Computed values

Sc7Ag3O12 (P-31m) / r²SCAN+rVV10 / computed band gap 3.0 eV
ZnCuAgSiTe4 (Pc) / r²SCAN / magnetic moment 0.0 μB/atom
Mg2ZnSbAs (P3m1), temperature: 300 / Boltzmann equation in PET-MAD, on a structure that the potential relaxed and DFT didn't / share of the lattice thermal conductivity that is tunnelling between modes at 300 K by the Boltzmann equation in a learned potential 12.89 % / share of the heat-carrying phonons' scattering that is by four-phonon collisions at 300 K by the Boltzmann equation in a learned potential 10.6 % / free path beyond which half of the heat is carried at 300 K by the Boltzmann equation in a learned potential 6.7 nm / lattice thermal conductivity along a at 300 K by the Boltzmann equation in a learned potential 1.35 W/(m K) / lattice thermal conductivity along b at 300 K by the Boltzmann equation in a learned potential 1.35 W/(m K) / lattice thermal conductivity along c at 300 K by the Boltzmann equation in a learned potential 1.00 W/(m K)
TaLuPbSrO6 (P21) / Meep, on r²SCAN with the gap of HSE06 / wire-grid extinction ratio at 193 nm 36.6 dB / wire-grid transmittance at 193 nm 22 %
(201)-oriented BiSr3F4 surface (P4/mmm) / r²SCAN / work function 2.5 eV
Mg2Ta2V2O9 (P-3c1) / r²SCAN / volume 11 Å³/atom
Mo16S31 (R3m) / r²SCAN / electronic permittivity by r2SCAN 12.54
TaZn2N3 (Imm2) / r²SCAN / magnetic moment 0.0 μB/atom
(100)-oriented GaPt2AsS2 surface (P21) / r²SCAN / surface energy 0.6 J/m2
Ti11Ge4Si (I422) / r²SCAN / formation energy -0.6 eV/atom
Zr2ScN3 (P63mc) / r²SCAN / resistivity at 300 K of a square wire 8 nm wide in r2SCAN 51.3 μΩ cm
TaTiAgBaO6 (F-43m) / HSE06 / formation energy -2.6 eV/atom
Au2CaNa2 (P42/mnm) / r²SCAN / volume 25 Å³/atom
Ge4Si5O18 (C2) / r²SCAN / volume 13 Å³/atom
(210)-oriented Cs2NO3I surface (Pnma) / r²SCAN / surface energy 0.1 J/m2
Sn2SrAs2 (R-3m) / HSE06, intrinsic part, bands filled at 300 K / spin Hall conductivity in HSE06 9 ħ/e S/cm / spin Hall conductivity in HSE06 with the spin along its own flow 13 ħ/e S/cm